1. beta-trisilicon tetranitride in P6$_{3}$/m, hexagonal, C$_\text{N}$–P$_\text{Si}$ center, q = 0, point group C1: r2SCAN bond length r(C–P) in the defect centre 1.661 Å, total magnetic moment (spin contribution) 0 μ_B